Within r2SCAN, Mn4Cu3As4 [I-42m] is found to have a D_calc of 6.78 g/cc, a cohesive energy of 3.58 eV per atom and a DOS at E_F of 0.166 per eV per atom.

Within r2SCAN, the (111) surface of MgF2 [Pa-3] is found to have a valence band maximum below the vacuum level of 9.41 eV.